Computed values

r2SCAN run on Ni2CeP2 (space group I4/mmm) finished: net magnetization = 0.00 Bohr magnetons per atom
r2SCAN run on Rh3Nb13 (space group Amm2) finished: L* = 85, CIELAB a* (+ red, − green) = 0.00, b* coordinate in CIELAB colour space = 4, chroma in the CIE L*a*b* colour space = 4
r2SCAN run on CuPdTaTi (space group P4mm) finished: optical dielectric constant (real part, 633 nm) = 5.1, absorptive part ε_2 of the complex permittivity for 633 nm light = 28
r2SCAN run on RbAgS2O8 (space group P-1) finished: electric field gradient V_zz at S = -4.15 ×10²¹ V/m², electric field gradient asymmetry η at the sulfur nucleus = 0.82, modulus of the sulfur nuclear quadrupole coupling e²Qq/h = 6.96 MHz, highest pure quadrupole resonance frequency of sulfur = 3.85 MHz
r2SCAN run on Ga3Au4Ca2Ge (space group P-4m2) finished: volume-normalised absorption cross-section of a small spherical particle in water over 400–700 nm = 26 μm²/μm³, volume-normalised absorption cross-section of a small spherical particle in water over 700–1350 nm = 3.6 μm²/μm³
r2SCAN run on PtNi2La (space group R-3m) finished: reflectivity for light of wavelength 450 nm = 49 %, reflectivity for light of wavelength 550 nm = 51 %, reflectivity for light of wavelength 633 nm = 53 %, reflectivity for light of wavelength 650 nm = 54 %
r2SCAN run on Ga7IrSr2 (space group P-4m2) finished: Sr 4d contribution to N(E_F) in states per eV per Sr atom = 0.34, Ir 5d contribution to N(E_F) in states per eV per Ir atom = 0.91, Ga 4s contribution to N(E_F) in states per eV per Ga atom = 0.056, Ga 4p contribution to N(E_F) in states per eV per Ga atom = 0.28
r²SCAN+U run on UTlRbCl6 (space group P-31c) finished: n-type DOS effective mass = 22 m0, conduction band effective density of states N_c at 300 K = 2.6e+21 cm^-3, energy offset of the next same-spin conduction band = 0.00 eV, energy separation to the opposite-spin conduction band minimum = 0.89 eV, valence-band hole effective mass = 16 m0, valence-band density-of-states effective mass = 6.1 m0
r²SCAN shifted to the HSE06 gap run on GaPuO6H2 (space group P-1) finished: refractive index at 589 nm in a direction 53° from the b axis = 1.92, refractive index n at 18° from [100] (λ = 589 nm) = 2.39, n at 589 nm along the indicatrix axis 3° from the crystallographic c axis = 2.44
r²SCAN+U run on Cd2CoF6 (space group P42/mnm) finished: energy above the convex hull = 38 meV atom⁻¹, crystallographic density D_x = 5.25 g/cm3
r2SCAN run on GaCrRhO6 (space group P42nm) finished: electric field gradient V_zz at Ga = 2.12 ×10²¹ V/m², electric field gradient asymmetry η at the gallium nucleus = 0.88, modulus of the gallium nuclear quadrupole coupling e²Qq/h = 8.75 MHz, highest pure quadrupole resonance frequency of gallium = 4.91 MHz, electric field gradient V_zz at Cr = -5.81 ×10²¹ V/m², electric field gradient asymmetry η at the chromium nucleus = 0.93
r2SCAN run on Au2ThGe2 (space group I4/mmm) finished: distance between nearest germanium atoms = 2.41 Å, nearest-neighbour bond length d(Au–Ge) = 2.62 Å, nearest-neighbour bond length d(Th–Ge) = 3.37 Å
HSE06 run on C8H12N2O4 (space group P-1) finished: calculated E_gap = 4.68 eV
r2SCAN run on La2MgSn2 (space group P4/mbm) finished: modulus of the magnesium nuclear quadrupole coupling e²Qq/h = 0.200 MHz, highest pure quadrupole resonance frequency of magnesium = 0.060 MHz, electric field gradient V_zz at Sn = -15.8 ×10²¹ V/m², electric field gradient asymmetry η at the tin nucleus = 0.90
r2SCAN run on Pd3Y2Si5 (space group Ibam) finished: Y 4d contribution to N(E_F) in states per eV per Y atom = 0.33, Pd 4d contribution to N(E_F) in states per eV per Pd atom = 0.13, Si 3p contribution to N(E_F) in states per eV per Si atom = 0.19
r2SCAN run on IrP3O9 (space group Cc) finished: calculated E_gap = 2.79 eV
r2SCAN run on VAl12 (space group Im-3) finished: average net Bader charge per V atom = -0.16 e, average net Bader charge per Al atom = 0.01 e
r²SCAN shifted to the HSE06 gap run on SnLa2SrO6 (space group R-3) finished: refractive index in the long-wavelength limit = 1.95, ε_∞ = 3.81, real refractive index (589 nm) = 1.99, birefringence in the long-wavelength limit = 0.057, birefringence Δn at 589 nm = 0.060, Abbe value = 38
r2SCAN run on Sn5Pt3Ca2 (space group Pnma) finished: volume = 22.0 Å³/atom
r2SCAN run on AlRuCrV (space group F-43m) finished: volume = 13.4 Å³/atom
r2SCAN run on ZnIr4Hf2Sc (space group R-3m) finished: D(E_F) = 0.44 per eV per atom
r2SCAN run on Ni2LaBaGe4 (space group Amm2) finished: absorptive part of the interband relative permittivity at 0.5 eV = 46, absorptive part of the interband relative permittivity at 0.75 eV = 31, absorptive part of the interband relative permittivity at 1 eV = 20, absorptive part of the interband relative permittivity at 1.25 eV = 16, absorptive part of the interband relative permittivity at 1.5 eV = 15, absorptive part of the interband relative permittivity at 2 eV = 13
r2SCAN run on GaBa2Si3 (space group Fmmm) finished: Ba 5d contribution to N(E_F) in states per eV per Ba atom = 0.61, Ga 4s contribution to N(E_F) in states per eV per Ga atom = 0.084, Ga 4p contribution to N(E_F) in states per eV per Ga atom = 0.25, Si 3p contribution to N(E_F) in states per eV per Si atom = 0.22
r2SCAN run on double perovskite IrCuLa2O6 (space group P-1) finished: elastic stiffness C11 = 214 GPa, elastic stiffness C12 = 124 GPa, elastic stiffness C13 = 133 GPa, elastic stiffness C22 = 150 GPa, elastic stiffness C23 = 149 GPa, elastic stiffness C33 = 238 GPa
r²SCAN+U run on NiMgCl4 (space group Imma) finished: volume = 21.6 Å³/atom
r²SCAN+rVV10 run on Rb2SrCaCl6 (space group P21/c) finished: ΔE(VB1–VB2) = 0.00 eV
r2SCAN run on AuCu3Ca2Ge4 (space group P-4m2) finished: Cu 3d orbital occupancy per atom = 9.7, occupied Cu 3d band centre relative to E_F = -3.43 eV, Au 5d orbital occupancy per atom = 9.6, occupied Au 5d band centre relative to E_F = -5.31 eV, Ge 4s orbital occupancy per atom = 1.6, occupied Ge 4s band centre relative to E_F = -8.62 eV
r2SCAN run on SnCoTcTi (space group F-43m), Mössbauer hyperfine parameters of 119Sn finished: Sn IS vs. CaSnO3 or SnO2 = 1.22 mm/s, nuclear quadrupole splitting of Sn = 0.00 mm/s, electric field gradient V_zz at Sn = 0.028 ×10²¹ V/m², electric field gradient asymmetry η at the tin nucleus = 0.00
r²SCAN+rVV10 run on CoSbTe3 (space group Pnma) finished: occupied Te 5s band centre relative to E_F = -11.73 eV, Te 5p orbital occupancy per atom = 4.2, occupied Te 5p band centre relative to E_F = -3.46 eV
r2SCAN run on Sc5Ga3 (space group C2/m) finished: crystallographic density D_x = 4.31 g/cm3
HSE06 run on NpTh2N5 (space group C2/c) finished: calculated E_gap = 1.91 eV
HSE06 run on HfO2 (space group Pbcn) finished: calculated smallest direct band-gap energy E_g,dir = 6.47 eV, calculated band gap with SOC = 6.41 eV, calculated direct gap E_g,dir with spin-orbit coupling included = 6.45 eV; vs observed: HfO2 (phase not stated): smallest direct gap = 5.9 eV, band gap = 5.6 eV (approximate, gate dielectric)